Calculated properties

As_2O≡Ga• centre near the interface of Al$_2$O$_3$ on cation-terminated In$_{0.5}$Ga$_{0.5}$As(001), 0.5 Å into the In0.5Ga0.5As from interface 2, the lower cation-terminated (001) face of In0.5Ga0.5As against Al2O3, total charge 0, reaction: Ga-F + H2O → Ga-OH + HF / HSE (remark: one path at one site in one model; an end point may not be fully relaxed; more than one step, with one saddle converged; not checked against measurements) / saddle-point energy measured from the neutral passivated site and a gas-phase H$_2$O molecule at infinite separation: 0.89 eV